cubic BaF$_{2}$ (110) on tetragonal GeO$_{2}$ (110) | r2SCAN+rVV10 with HSE06 band edges | valence offset (film less substrate): -1.35 eV | conduction offset (film less substrate): 3.74 eV